First-principles data

| Formula | System | Method | Remark | Result |
|---|---|---|---|---|
| 4H-SiC | beryllium substitutional on silicon, 4H polytype, charge -1, spin 1/2, on the hexagonal site of Si, about Cs symmetry, nucleus: C with 4 Si at 1.89 to 1.90 Å, 2.95 Å from the atom with the most spin, mean of 2 alike | r²SCAN on HSE06 geometries | in a test radical the isotropic part was over 25% off the all-electron value | ¹³C isotropic hyperfine parameter a_iso 15.7 MHz; axial component b of the carbon-13 hyperfine tensor (A∥ = a + 2b) 5.84 MHz |
| cubic diamond (C) | zinc on a lattice site, charge 0, spin 1, about C2v symmetry, nucleus: C with 3 C at 1.49 to 1.50 Å and 1 Zn at 1.84 Å, with the most spin, mean of 2 alike | PBEsol on HSE06 geometries | - | ¹³C isotropic hyperfine parameter a_iso 20.1 MHz; axial component b of the carbon-13 hyperfine tensor (A∥ = a + 2b) 20.9 MHz; spin-up minus spin-down electron count in the atom's Voronoi cell 0.344 electrons |